HSE06 run on quartz (SiO₂) [P3₂21, no. 154], complex of hafnium substituting for silicon and magnesium substituting for silicon, charge -1, spin 1/2, about C1 symmetry, nucleus: O with 1 Hf at 2.01 Å and 1 Mg at 2.03 Å, with the most spin (remark: HSE06, which gave the structure, may spread the hole too far) finished: smallest-magnitude principal value of the ¹⁷O hyperfine tensor = 72.1 MHz, oxygen-17 hyperfine interaction tensor eigenvalue with the middle absolute value = 73.7 MHz, principal component of A(¹⁷O) with the largest absolute value = -275 MHz, core correction A_1c to the ¹⁷O Fermi-contact hyperfine coupling = 98.9 MHz
HSE06 run on corundum (Al₂O₃), complex of chlorine substituting for oxygen and zinc substituting for aluminum, charge +1, spin 1/2, about C1 symmetry, nucleus: O with 3 Al at 1.82 to 1.92 Å, 2.68 Å from the atom with the most spin finished: smallest-magnitude principal value of the ¹⁷O hyperfine tensor = 0.57 MHz, oxygen-17 hyperfine interaction tensor eigenvalue with the middle absolute value = 0.64 MHz, principal component of A(¹⁷O) with the largest absolute value = -13.2 MHz, core correction A_1c to the ¹⁷O Fermi-contact hyperfine coupling = 3.54 MHz
HSE06 run on monoclinic ZrO2 [P21/c], Tc on Zr's site, charge 0, spin 3/2, about C1 symmetry, nucleus: O with 3 Zr at 2.08 to 2.16 Å, 2.77 Å from the atom with the most spin finished: smallest-magnitude principal value of the ¹⁷O hyperfine tensor = -4.20 MHz, oxygen-17 hyperfine interaction tensor eigenvalue with the middle absolute value = -4.35 MHz, principal component of A(¹⁷O) with the largest absolute value = -9.44 MHz, core correction A_1c to the ¹⁷O Fermi-contact hyperfine coupling = 1.10 MHz
HSE06 run on monoclinic HfO₂ [P2₁/c, no. 14], cadmium substituting for hafnium, charge -1, spin 1/2, about C1 symmetry, nucleus: O with 3 Hf at 2.07 to 2.15 Å, 2.39 Å from the atom with the most spin (remark: this charge is never the stable one) finished: smallest-magnitude principal value of the ¹⁷O hyperfine tensor = -0.83 MHz, oxygen-17 hyperfine interaction tensor eigenvalue with the middle absolute value = -1.51 MHz, principal component of A(¹⁷O) with the largest absolute value = -94.0 MHz, core correction A_1c to the ¹⁷O Fermi-contact hyperfine coupling = 26.3 MHz